2H-tungsten diselenide, $\mathrm{Mn_{W}}$; r2SCAN+rVV10; nearest-neighbour distance d$_{NN}$ of Mn (neighbour: Se), charge 0 2.43 Å; off-center distance of the Mn dopant, charge state 0 0.08 Å; nearest-neighbour distance d$_{NN}$ of Mn (neighbour: Se), charge -1 2.43 Å; off-center distance of the Mn dopant, charge state -1 0.12 Å; nearest-neighbour distance d$_{NN}$ of Mn (neighbour: Se), charge -2 2.42 Å; off-center distance of the Mn dopant, charge state -2 0.25 Å